DFT results

(101)-oriented alpha-cristobalite SiO2 with a silanol number of 4.9 OH/nm2 (all single silanols), reaction O-SiH(NMe2)2* + H2O → O-Si(NMe2)2(OH)* + H2 (co-reactant's ligand exchange; following O-H* + SiH(NMe2)3 → O-SiH(NMe2)2* + HNMe2; the grafted Si is bonded to one O of the surface), 1.63 nm² supercell; transition-state theory on RPBE//r2SCAN+rVV10 (remark: r2SCAN+rVV10 missed its lab check on barriers; a higher saddle may lie on the way); base-10 logarithm of the forward reaction rate constant (s⁻¹) from the adsorbed complex at 300 °C: -3.2; base-10 logarithm of the forward reaction rate constant (s⁻¹) from the adsorbed complex at 400 °C: -0.9
Ge(110), with one H on each top Ge atom, etch step (*Ge)(*GeH)2GeF + HF(g) + HF(g) → (*GeH)2GeF2 + *GeH + HF(g) (HF breaking the Ge-Ge back bond, with a second HF as the proton's relay), 1.36 nm² cell; transition-state theory on rev-vdW-DF2//r2SCAN+rVV10 (remark: r2SCAN+rVV10 missed its lab check on barriers; the relay never takes the proton); log10 k (k in s⁻¹, reaction from the adsorbed state, 25 °C): -15.6; log10 k (k in s⁻¹, reaction from the adsorbed state, 250 °C): -3.7; log10 k (k in s⁻¹, reaction from the adsorbed state, 600 °C): 2.7